First-principles data

Formula; Case; Functional; B–C interatomic distance (central atom to ligand) [Å]; B–O interatomic distance [Å]; Smallest C–B–C bond angle [°]; θ_max(C–B–C) [°]; Smallest angle subtended at boron by its carbon and oxygen neighbours [°]; Maximum C–B–O valence angle [°]
gaseous BMe3(thf); name: trimethyl(tetrahydrofuran)boron; ωB97X-D3(BJ); 1.608; 1.790; 114; 116; 102; 104